Calculated properties

Calculations on a C atom (in C3NiO3; bonded to O and Ni) of the adsorbed product of the step Ni(CO)4 → Ni(CO)3* + CO* on clean Ir(111) (adsorbate coverage of 0.98 per nm²) with r²SCAN ΔSCF on r²SCAN+rVV10 geometries (remark: not checked against measurements; the product may have lower forms) yield a C 1s BE shift (adsorbate-free surface WF added, ref. C bound to O and Ni in Ni(CO)₄ gas) of -2.63 eV, an initial-state part of the C 1s shift (relative to C bonded to O and Ni in gaseous Ni(CO)4, after adding the adsorbate-free surface's work function) of 0.25 eV and a final-state (screening) part of the C 1s shift (relative to C bonded to O and Ni in gaseous Ni(CO)4, after adding the adsorbate-free surface's work function) of -2.88 eV. Calculations on a C atom (bonded to 3 H and Si; one of 6 alike) of intact adsorbed SiMe3(NHSiMe3) on ZrO₂(-111) (monoclinic, clean surface) (adsorbate coverage of 0.75 per nm²) with PBEsol ΔSCF on r²SCAN+rVV10 geometries (remark: not checked against measurements; at best metastable, as a reacted form is lower) yield a core-level C 1s binding-energy shift (relative to C bonded to 3 H and Si in gaseous SiMe3(NHSiMe3)) of -0.02 eV.